Q: What does r²SCAN give for YScRuIr (space group F4̄3m, No. 216)?
A: The ε2^inter(3 eV) is 8.6 and the ε2^inter(5 eV) is 11.

Task: estimate the r²SCAN result for Co₄SnSe₈ (space group F4̄3m, No. 216).
Answer: electron effective mass for density of states calculations 0.62 m₀, effective density of states in the conduction band at 300 K 1.2e+19 cm^-3, energy offset of the second conduction band from the first 0.42 eV, hole effective mass 5.6 m₀, m*_DOS,h 23 m₀ and effective density of states for holes at T = 300 K 2.8e+21 cm^-3